formula; space group; theory; work function [eV]
Th₂CN (10-14); R-3m; DFT (PBE); 1.9
Y₂IrAu₂ (001); I4/mmm; r²SCAN+rVV10; 4.6
Ba₅Si₃ (112); I4/mcm; DFT (PBE); 1.9
TlHf₂ZrS₆ (001); C2/m; r2SCAN meta-GGA; 3.4